GGA-PBEsol gives ordered Mg0.25Hg0.75S (space group P-43m, cubic) a B0 of 59 GPa.
HSE06 gives AgLiB2O4 (space group I-4, tetragonal) a ΔEf of -1.88 eV per atom.